We ran HSE06+D3 on ThMg2C2 in No. 164 and found that its calculated bandgap energy is 1.55 eV.